Calculated properties

[PBEsol] cobalt impurity at the Σ5 (310)[001] symmetric tilt boundary in fcc iridium, 1.07 at/nm² of solute (remark: the same calculation in r2SCAN missed its lab check; the solute's site lies off the boundary plane): solute segregation energy from its most stable site in bulk Ir to the most favourable segregation site (negative for exothermic segregation) = -0.14 eV